Calculated properties

Q: What does r2SCAN give for interstitial H in amorphous In-Ga-Zn oxide (In:Ga:Zn = 5:1:3) (charge -1, with H bonded to Zn at 1.73 Å, Zn at 1.94 Å, In at 2.27 Å, and 2.54 Å from the nearest O) (remark: a learned potential made the glass; this method's wavenumbers just missed their lab check)?
A: The largest harmonic wavenumber of the hydrogen vibrations is 1358 cm-1 and the H Bader charge is -0.50 e.

Q: What does r2SCAN on r2SCAN+rVV10 geometries give for a surface Si atom (bonded to 2 Si and 4 Ti, and to N of the adsorbate; level with the adsorbate-free surface's top heavy atom) beside intact adsorbed pyridine on clean (001) face of TiSi2 in the C54 structure (at a coverage of 0.64/nm²) (remark: the thin slab distorts; the surface is metastable, as it has a lower form)?
A: The Bader atomic charge q(Si) in the electronic ground state is 0.06 e and the atoms-in-molecules (AIM) charge on Si with the core vacancy present and its charge counted is -0.53 e.

Q: What does r2SCAN+rVV10 give for a Pca2_1 HfO2 (010) slab in vacuum (4 cation layers) (polar c axis, bare surfaces) (remark: not checked against measurements)?
A: The bulk energy difference ΔE, parent phase minus monoclinic (P21/c) phase is 44.8 meV per cation.

Q: What does HSE06 give for a carbon substitutional on oxygen neighboring an oxygen vacancy in β-Ga2O3 (charge +1, spin 1/2, on the O site with 3 Ga at a mean 1.91 Å and the O site with 4 Ga at a mean 2.01 Å, about Cs symmetry, nucleus: O with 4 Ga at 1.87 to 2.18 Å, 2.83 Å from the atom with the most spin, mean of 2 alike) (remark: this charge is never the stable one)?
A: The ¹⁷O HFC principal value A_ii (lowest in magnitude) is -4.96 MHz, the principal component of A(¹⁷O) with the second-largest magnitude is -5.61 MHz, the ¹⁷O principal hyperfine coupling constant (largest in magnitude) is -13.9 MHz and the core contribution to the ¹⁷O Fermi contact term is 1.76 MHz.

Task: estimate the CCSD(T)//ωB97X-D3(BJ) result for Si(GeH3)F2⁺ formation from gas-phase Si(GeH3)F3 (e⁻ + Si(GeH3)F3 → Si(GeH3)F2⁺ + F + 2e⁻) (remark: not checked against measurements).
Answer: thermodynamic threshold energy at 0 K 14.30 eV

Task: estimate the r2SCAN+rVV10 result for polar orthorhombic (Pca21) ZrO2 with Sr on 3.12% of the cation sites and Mo on 3.12% of the cation sites (stress-free, one quasi-random Zr30SrMoO64 cell).
Answer: volumetric mass density 5.986 g/cm3 and ω_eff of the polar phonons 291 cm-1

Task: estimate the harmonic transition-state theory on rev-vdW-DF2 result for the bond-breaking step that turns adsorbed CH3CH2CH3 into adsorbed CH3CH2CH2 plus hydrogen adatom on Al/Ir-terminated IrAl(110) (remark: this method missed its lab check on barriers).
Answer: log10 of the forward rate constant in s⁻¹ at 200 °C 5.7, log10 of the forward rate constant in s⁻¹ at 300 °C 6.8, log10 of the forward rate constant in s⁻¹ at 400 °C 7.6, common logarithm of the rate constant of the back reaction in s⁻¹ per site, at 300 °C and unit coverages 6.2 and log10 of the probability of reaction per surface impingement from the gas at 300 °C -5.4

Q: What does r2SCAN+rVV10 with HSE06 band edges give for As on Mo's site in 3R-MoS2 (R3m) (remark: a charge may not be stable; this method missed its lab check)?
A: The minimum stable charge state is -2 e.

Task: estimate the rev-vdW-DF2//r2SCAN+rVV10 result for the reaction H* → H(g) (desorption of a radical) at a surface Si atom on H-covered 3C-SiC(001)-2×1 (in-plane supercell area 1.52 nm²) (remark: not checked against measurements).
Answer: energy of desorption 3.80 eV

Task: estimate the r2SCAN+rVV10 result for one Xe atom in amorphous SiOCN with 11 at.% H (Si40O40N18C10H14 model) (at one cell's bottleneck, in a ring of 9 Si, 2 C, 4 N and 3 O atoms, centred 1.67 Å from the nearest atom of the undisturbed glass, closest contact Xe to H 2.48 Å, at the transition state) (remark: the glass is a bond-switching model).
Answer: net Bader charge of the xenon atom 0.07 e, largest atomic displacement u_max (glass atoms only) 1.80 Å and host strain energy 1.25 eV

Q: What does rev-vdW-DF2 give for adsorbed Hf(NH2)Cl4 on Hf/N-terminated HfN(100) (remark: the program warned about an electronic state)?
A: The shortest Hf–N bond length between adsorbate and surface is 2.26 Å, the shortest adsorbate-surface Hf-Hf bond length is 3.31 Å, the shortest Cl–Hf bond length between adsorbate and surface is 2.57 Å, the shortest N–Hf bond length between adsorbate and surface is 2.25 Å, the longest intra-adsorbate Hf-Cl bond length is 2.56 Å and the intramolecular Hf–N bond length of the adsorbed species is 2.20 Å.

Task: estimate the harmonic transition-state theory on RPBE//rev-vdW-DF2 result for Ta(NH2)Br* dissociation into TaBr* + NH2* on the nitrogen-terminated (10-11) surface of ε-TaN.
Answer: log10 of the forward rate constant in s⁻¹ at 200 °C 5.9, log10 of the forward rate constant in s⁻¹ at 300 °C 7.1, log10 of the forward rate constant in s⁻¹ at 400 °C 8.0 and common logarithm of the rate constant of the back reaction in s⁻¹ per site, at 300 °C and unit coverages 6.7

Q: What does HSE06 give for Y on N's site in free-standing monolayer h-BN (remark: the same atoms are lower as another defect; such values missed their lab check)?
A: The E(1+/0) - E_VBM is 2.17 eV and the Fermi-level position of the +1/0 charge-state transition, with the vacuum level as zero is -4.40 eV.

Q: What does LAK on r2SCAN geometries give for Tl-doped SiGe (F-43m, 6.25% of Ge sites substituted, 1.5×10²¹ cm⁻³) (ordered alloy, neutral dopants in a periodic supercell, undoped r2SCAN lattice parameters, without SOC) (remark: the same calculation in HSE06 missed its lab check)?
A: The calculated E_g(charged) − E_g(neutral) for the undoped host with as many holes in jellium is 0.030 eV, the optical effective mass for the same hole doping modelled by a uniform neutralising background instead of dopants is 0.365 m_e and the bare plasma energy of the undoped host with the same number of holes in jellium is 2.35 eV.

Task: estimate the scalar-relativistic LDA result for an isolated pair of neutral V and La atoms (lowest electronic state found, relative to the separate atoms) (remark: not checked against measurements).
Answer: two-body interaction energy at 0.7 Å separation 615.9 eV, two-body interaction energy at 0.8 Å separation 381.3 eV, two-body interaction energy at 0.9 Å separation 236.2 eV, two-body interaction energy at 1 Å separation 144.2 eV, two-body interaction energy at 1.1 Å separation 89.85 eV and two-body interaction energy at 1.2 Å separation 56.60 eV

Q: What does r2SCAN give for interstitial hydrogen in amorphous indium gallium zinc oxide (In:Ga:Zn = 3:2:1) (model 1 (174 atoms/cell), Fermi level at E_C, reservoir ½H2) (remark: a learned potential made the glass; the activation energy is too high, to judge by measurements)?
A: The E_f + E_m (lowest formation energy, long-range migration barrier), q = +1 is 0.09 eV.

Task: estimate the RPBE on rescaled rev-vdW-DF2 geometries result for one phosphorus atom incorporated on the platinum sublattice of PtSi at 4.0 Å below the silicon-terminated (011) face (axes chosen so that b < a < c) (remark: the same calculation in rev-vdW-DF2 missed its lab check on pure metals).
Answer: energy change on replacing one platinum atom with phosphorus drawn from gaseous PH3 less 3/2 H2, the removed atom going to solid platinum 2.71 eV

Q: What does r2SCAN+rVV10 give for SiHMe3 adsorbed on bare Mo(110) (molecular adsorption, coverage 0.89 nm⁻²) (remark: at best metastable, as a reacted form is lower in r2SCAN+rVV10)?
A: The shortest bond from adsorbate H to surface Mo is 2.31 Å and the largest C-H bond length change upon adsorption is 0.022 Å.

Q: What does r2SCAN+rVV10 give for the reaction SiH4(g) → SiH3* + H* (dissociative adsorption) at the two atoms of one dimer (bare Si and bare Si) on clean Si(001)-2×1, strained by −3.0% in its plane (2.22 nm² cell) (remark: this method missed its lab check on barriers)?
A: The forward reaction barrier from the adsorbed state is 0.30 eV, the transition state energy with respect to the isolated reactants is -0.12 eV and the reverse barrier is 2.09 eV.

Task: estimate the rev-vdW-DF2//r2SCAN+rVV10 result for the reaction [C4H9S]* + Ru(EtCp)2 → EtCp* + [C4H9S]Ru(EtCp) (Ru(EtCp)2 = bis(ethylcyclopentadienyl)ruthenium) at a full inhibitor layer of butanethiol (bound by BuSH → C4H9S* + ½ H2; 5.6 per nm²) on clean (100)-oriented TiN surface (in-plane cell area 1.78 nm²) (remark: not checked against measurements; from a constrained structure, not a true saddle; its electronic state is in doubt; the reference layer relaxed to a lower form).
Answer: transition-state energy relative to the adsorbed state 8.01 eV

Q: What does r2SCAN+rVV10//rev-vdW-DF2 give for the surface reaction CHCHCH(ads) → C2H2(ads) + CH(ads) on Ni/Si-terminated NiSi(111) with preadsorbed Si at a coverage of 13.0 nm⁻² (slab cell with a surface area of 1.16 nm²) (remark: the same calculation in rev-vdW-DF2 missed its lab check on clean surfaces' barriers)?
A: The activation energy (E_a) relative to the adsorbed reactant state is 1.83 eV, the E_a,rev (from separately adsorbed products) is 1.71 eV and the coverage-induced shift of the transition-state energy from its clean-surface value, both relative to the gas phase is 0.70 eV.

Task: estimate the r2SCAN+rVV10 result for the reaction Cu* + 2 HCl(g) + N2H4(g) → CuCl2(N2H4)(g) + H2(g) at the added Cu atom (originally bonded to 3 Cu) on Cu(111) with an adatom (1.37 nm² slab cell) (remark: not checked against measurements).
Answer: overall reaction energy, normalized per atom removed -0.99 eV

Task: estimate the LAK on r2SCAN geometries result for a Zn atom (bonded to 4 O at 1.93 to 2.01 Å) in InGaZnO4 in a low-density amorphous state at 5.24 g/cm³ (melt-quench model no. 5, without defects) (remark: such values missed their lab check; a learned potential made the glass; the sign means little, as η is near 1).
Answer: C_Q (e²qQ/h) of ⁶⁷Zn 10.6 MHz

Task: estimate the B2GP-PLYP-D3(BJ)//ωB97X-D3(BJ) result for gaseous SnCl3(NC4H8) (name: trichloro(pyrrolidino)tin) (remark: not checked against measurements).
Answer: vertical ionization potential 8.94 eV, E(neutral) − E(anion) with both at the neutral equilibrium geometry 0.59 eV, electron affinity E(optimized neutral) − E(optimized anion) 1.99 eV and anion vertical detachment energy 3.32 eV

Q: What does r2SCAN-D4/SMD//B3LYP-D4 with 12 explicit outer waters give for the reaction of [Co(H2O)6]²⁺ with C2H6O2 in water to give [Co(C2H6O2)(H2O)4]²⁺ and 2 H2O (ligand, in any protonation state: ethylene glycol) (remark: the same calculation in ωB97M-V/SMD missed its lab check; the method's mean absolute error on like measurements is 1.9 log units; a structure keeps a stray imaginary mode)?
A: The log K for binding at 25 °C is 0.8.

Task: estimate the rev-vdW-DF2 result for Ru–CH2CHCHCH2 bond cleavage in adsorbed Ru(CH2CHCHCH2), giving Ru* + CH2CHCHCH2*, on Ru(10-15) (remark: this method puts whole depositions too far uphill).
Answer: surface reaction energy ΔE, each adsorbate in its own cell -0.14 eV

Task: estimate the LAK on r2SCAN geometries result for an O atom (bonded to 1 In and 2 Ga; 2.82 Å from the defect) at interstitial H (charge +1; as a hydroxyl; nearest metals Ga at 2.5 Å, Ga at 2.6 Å, Ga at 2.6 Å, In at 2.8 Å and In at 2.9 Å) in amorphous In-Ga oxide (In:Ga = 2:1) (remark: such values missed their lab check; a learned potential made the glass).
Answer: ¹⁷O NMR quadrupolar coupling parameter C_Q 4.21 MHz

Q: What does r2SCAN + T-matrix and Boltzmann transport give for a platinum substitutional on tin in cassiterite (SnO2) (charge state 0, defect concentration 1×10²⁰ cm⁻³, orientational average) (remark: this method missed its lab check)?
A: The phonon thermal conductivity at 300 K with the defect's mass mismatch but unchanged force constants is 40.8 W/m-K and the lattice thermal conductivity κ_L at 300 K including only the force-constant perturbation of the defect is 42.9 W/m-K.

Task: estimate the r2SCAN result for wurtzite-structure Al0.67Sc0.33N with 6.25% cation-site occupancy by hafnium and 2.08% charge-compensating metal-site vacancies (fully relaxed, single Al28Sc16Hf3N48 SQS, single domain) (remark: the same calculation in r2SCAN+rVV10 missed its lab check).
Answer: d33 piezoelectric coefficient 25.0 pm/V, d31 piezoelectric coefficient -8.8 pm/V, d15 piezoelectric coefficient -1.9 pm/V and piezoelectric strain coefficient d33,f of a laterally clamped film, along c 13.34 pm/V

Task: estimate the LAK ΔSCF on r2SCAN geometries result for the nearest metal to an H on metal at interstitial H (charge -1) in amorphous In-Ga-Zn oxide (In:Ga:Zn = 10:1:1) (remark: not checked against measurements; a learned potential made the glass; some sites include a lasting rearrangement of the glass; most sites probably have a lower form).
Answer: dispersion (1 s.d.) of indium 3d core-level shifts among the 14 such sites occupied by indium 0.24 eV

Task: estimate the r2SCAN result for the Σ3 (111)[1-10] symmetric tilt grain boundary in bcc Ta (remark: this method missed its lab check; a lower structure may exist; may depend on the cell's size).
Answer: grain boundary energy per unit area 1.348 J m-2 and interfacial excess volume per unit area 0.20 Å

Task: estimate the scalar-relativistic r2SCAN result for a neutral Be atom interacting with a neutral Pd atom in vacuum (lowest-energy electronic solution found).
Answer: energy of the next electron configuration found above the lowest at 0.7 Å separation 0.53 eV, energy of the next electron configuration found above the lowest at 0.8 Å separation 0.51 eV and energy of the next electron configuration found above the lowest at 0.9 Å separation 0.79 eV